Q: What does MACE-MPA-0 (machine-learned potential) give for ordered Cs0.75Rb0.25CO (space group Amm2, no. 38) (remark: doubtful: the cell and its end members may not have kept one structure)?
A: The excess enthalpy over a mechanical mixture of I4/mmm CsCO and I4/mmm RbCO is 5.629 meV/atom.

Q: What does MS-B86bl give for ordered Cs0.5Rb0.5CO (space group Cmcm, no. 63) (remark: doubtful: the cell and its end members may not have kept one structure)?
A: The excess enthalpy over a mechanical mixture of I4/mmm CsCO and I4/mmm RbCO is 5.088 meV/atom.